We ran LDA on SnAg₄Se₂S₂ (P4̄2₁m, tetragonal) and found that its cell volume per atom is 22 Å³/atom.
When AlGaP₂ (P4̄m2, tetragonal) is calculated with PBEsol (remark: without LO-TO splitting), the ω_max(Γ) is 434 cm-1.